Calculated properties

* CaN2Cl2 (C2/m): G0W0+BSE (remark: doubtful: the result may have an error that comes from the set-up or the analysis) E_B of the lowest-lying direct exciton 3.905 eV
* AlTaO4 (aluminum orthotantalate) (I4_1md): HSE06+BSE E_B of the lowest-lying direct exciton 0.655 eV, real part of the complex refractive index at 589 nm with excitonic effects 2.139